Calculated properties

amorphous Ca70Zr20B5La5 was studied in r²SCAN (remark: a learned potential made the glass), where its mass density ρm equals 2.398 g/cc, its average coordination number Z equals 12.0, its average bond distance equals 3.708 angstrom and its formation energy equals 0.136 eV per atom.